Compound, Space group, Functional, Result
C7H9NOS, P21/c, r2SCAN+rVV10, electric field gradient V_zz at O 14.4 ×10²¹ V/m²; asymmetry parameter of the electric field gradient at O 0.26; O quadrupolar coupling constant C_Q (absolute value) 8.89 MHz; position of the highest-frequency peak in the oxygen NQR spectrum 2.63 MHz; electric field gradient V_zz at N -7.94 ×10²¹ V/m²; asymmetry parameter of the electric field gradient at N 0.57
NbRhIrIn, I-4m2, r2SCAN, electric field gradient V_zz at Nb -1.13 ×10²¹ V/m²; asymmetry parameter of the electric field gradient at Nb 0.00; Nb quadrupolar coupling constant C_Q (absolute value) 8.75 MHz; position of the highest-frequency peak in the niobium NQR spectrum 1.46 MHz; electric field gradient V_zz at Rh -3.54 ×10²¹ V/m²; asymmetry parameter of the electric field gradient at Rh 0.00
Pu4Sb2AsN2, C2/m, r2SCAN, electric field gradient V_zz at Sb -7.21 ×10²¹ V/m²; asymmetry parameter of the electric field gradient at Sb 0.37; Sb quadrupolar coupling constant C_Q (absolute value) 94.6 MHz; position of the highest-frequency peak in the antimony NQR spectrum 27.7 MHz; electric field gradient V_zz at As 15.2 ×10²¹ V/m²; asymmetry parameter of the electric field gradient at As 0.03
FeNi5Cu2, I4/mmm, r2SCAN, electric field gradient V_zz at Fe -1.26 ×10²¹ V/m²; asymmetry parameter of the electric field gradient at Fe 0.00; electric field gradient V_zz at Cu 0.41 ×10²¹ V/m²; asymmetry parameter of the electric field gradient at Cu 0.00; Cu quadrupolar coupling constant C_Q (absolute value) 2.16 MHz; position of the highest-frequency peak in the copper NQR spectrum 1.08 MHz